First-principles data

Calculations on AlScN₂ [P4/mmm, no. 123] with DFT-LDA yield a calculated direct band gap of 0.608 eV.